DFT results

PBEsol run on TiZrPTe2, sheet finished: density of states within about 0.2 eV of the Fermi level = 0.473 states/eV per atom